Simulation summary

Task: estimate the ωB97M-V//ωB97X-D3(BJ) result for electron-attachment-induced SiCl3 loss from gas-phase Co(SiCl3)(CO)2 giving Co(CO)2⁻ (remark: not checked against measurements; a ground state's spin is unsure; spin-contaminated).
Answer: 0 K thermochemical limit for the reaction 1.62 eV

Q: What does ωB97M-V//ωB97X-D3(BJ) give for the gas-phase ion-pair dissociation e⁻ + IF2 → IF⁺ + F⁻ + e⁻ (remark: not checked against measurements)?
A: The 0 K thermochemical limit for the reaction is 9.10 eV.

Task: estimate the ωB97M-V//ωB97X-D3(BJ) result for the neutral Cl loss channel in DEA to gaseous ZnCl2(C2H4) leaving ZnCl(C2H4)⁻ as a loosely bound complex (remark: not checked against measurements).
Answer: 0 K thermochemical limit for the reaction 2.43 eV

Q: What does PBE0-D3(BJ)//ωB97X-D3(BJ) give for the gas-phase dissociative ionization e⁻ + SiH2(NMe2) → SiH2⁺ + NMe2 + 2 e⁻ (remark: not checked against measurements)?
A: The 0 K thermochemical limit for the reaction is 12.00 eV.

Task: estimate the r²SCAN-D4//ωB97X-D3(BJ) result for the gas-phase dissociative ionization e⁻ + GaH(NMe3) → Ga(NMe3)⁺ + H + 2 e⁻ (remark: not checked against measurements).
Answer: 0 K thermochemical limit for the reaction 7.67 eV

Q: What does PBE0-D3(BJ)//ωB97X-D3(BJ) give for the gas-phase ion-pair dissociation e⁻ + TiBr3 → TiBr2⁺ + Br⁻ + e⁻ (remark: not checked against measurements)?
A: The 0 K thermochemical limit for the reaction is 8.47 eV.

Q: What does PBE0-D3(BJ)//ωB97X-D3(BJ) give for the gas-phase ion-pair formation e⁻ + Nb(SH) → Nb⁺ + SH⁻ + e⁻ (remark: not checked against measurements; an atom's spin-orbit lowering may be too small)?
A: The 0 K thermochemical limit for the reaction is 8.23 eV.

Q: What does B2GP-PLYP-D3(BJ)//ωB97X-D3(BJ) give for the gas-phase dissociative ionization e⁻ + Mg(OH)(OMe) → Mg(OH) + OCH3⁺ (rearranged) + 2 e⁻ (remark: not checked against measurements)?
A: The 0 K thermochemical limit for the reaction is 11.22 eV.

Task: estimate the PBE0-D3(BJ)//ωB97X-D3(BJ) result for AlHF⁻ formation by electron attachment to gas-phase AlH2F with loss of a neutral hydrogen atom (remark: not checked against measurements).
Answer: 0 K thermochemical limit for the reaction 2.14 eV

Task: estimate the CCSD(T)//ωB97X-D3(BJ) result for the gas-phase dissociative ionization e⁻ + BH3(py) → BH3 + pyridine⁺ + 2 e⁻ (py: pyridine) (remark: not checked against measurements).
Answer: 0 K thermochemical limit for the reaction 10.54 eV

Task: estimate the r²SCAN-D4//ωB97X-D3(BJ) result for PF3⁻ formation via Cu atom loss upon electron attachment to gas-phase Cu(PF3) (remark: not checked against measurements).
Answer: 0 K thermochemical limit for the reaction 0.85 eV

Q: What does B2GP-PLYP-D3(BJ)//ωB97X-D3(BJ) give for the polar dissociation of an isolated BCl3(AsH3) molecule to BCl3⁻ and AsH3⁺ by electron impact (remark: not checked against measurements)?
A: The 0 K thermochemical limit for the reaction is 9.18 eV.

Q: What does r²SCAN-D4//ωB97X-D3(BJ) give for the gas-phase dissociative ionization e⁻ + α-terpinene → C7H9⁺ (SMILES CC1=CC=[C]CC1) + iPr + 2 e⁻ (parent molecule: 1-isopropyl-4-methyl-1,3-cyclohexadiene) (remark: a ground state's spin is unsure)?
A: The 0 K thermochemical limit for the reaction is 11.28 eV.

Task: estimate the r²SCAN-D4//ωB97X-D3(BJ) result for the gas-phase dissociative electron attachment e⁻ + HfCl(NMe2)3 → HfCl(NMe2)2 + NMe2⁻ (remark: not checked against measurements).
Answer: 0 K thermochemical limit for the reaction 3.56 eV

Task: estimate the B2GP-PLYP-D3(BJ)//ωB97X-D3(BJ) result for the gas-phase ion-pair formation e⁻ + CF2=CFCH=CH2 → CH2CHCFCF⁺ (rearranged) + F⁻ + e⁻ (parent molecule: 1,1,2-trifluoro-1,3-butadiene) (remark: not checked against measurements).
Answer: 0 K thermochemical limit for the reaction 9.03 eV

Q: What does B2GP-PLYP-D3(BJ)//ωB97X-D3(BJ) give for the gas-phase dissociative electron attachment e⁻ + GaCl(NMe2)2 → Ga(NMe2)2 + Cl⁻ (remark: not checked against measurements)?
A: The 0 K thermochemical limit for the reaction is 1.03 eV.

Task: estimate the B2GP-PLYP-D3(BJ)//ωB97X-D3(BJ) result for the gas-phase dissociative ionization e⁻ + AlH2(NEt2) → AlH2⁺ + NEt2 + 2 e⁻ (remark: not checked against measurements).
Answer: 0 K thermochemical limit for the reaction 11.08 eV

Q: What does r²SCAN-D4//ωB97X-D3(BJ) give for RuBr(CO)4⁻ formation by electron attachment to gas-phase RuBr2(CO)4 with loss of a neutral bromine atom (remark: not checked against measurements)?
A: The 0 K thermochemical limit for the reaction is -0.29 eV.

Q: What does r²SCAN-D4//ωB97X-D3(BJ) give for electron-induced dipolar dissociation (DD) of an isolated CuH molecule into Cu⁺ and H⁻ (remark: not checked against measurements)?
A: The 0 K thermochemical limit for the reaction is 10.39 eV.

Q: What does ωB97M-V//ωB97X-D3(BJ) give for the gas-phase dissociative ionization e⁻ + Ni(CO)3(PMe3) → Ni(CO)3 + PMe3⁺ + 2 e⁻ (remark: not checked against measurements)?
A: The 0 K thermochemical limit for the reaction is 9.10 eV.

Task: estimate the PBE0-D3(BJ)//ωB97X-D3(BJ) result for the gas-phase electron-impact dissociative ionization e + RuClBr2 → RuClBr⁺ + Br + 2e (remark: not checked against measurements).
Answer: 0 K thermochemical limit for the reaction 11.46 eV

Task: estimate the B2GP-PLYP-D3(BJ)//ωB97X-D3(BJ) result for the gas-phase dissociative ionization e⁻ + SbCl2(OEt) → SbCl2⁺ + OEt + 2 e⁻ (remark: not checked against measurements; a structure keeps a stray imaginary mode).
Answer: 0 K thermochemical limit for the reaction 11.45 eV

Task: estimate the PBE0-D3(BJ)//ωB97X-D3(BJ) result for the gas-phase EI fragmentation pathway BrO2 + e⁻ → BrO + O⁺ + 2e⁻ (remark: not checked against measurements).
Answer: 0 K thermochemical limit for the reaction 15.88 eV

Q: What does B2GP-PLYP-D3(BJ)//ωB97X-D3(BJ) give for the gas-phase dissociative electron attachment e⁻ + BFI → BF + I⁻ (remark: not checked against measurements)?
A: The 0 K thermochemical limit for the reaction is -1.59 eV.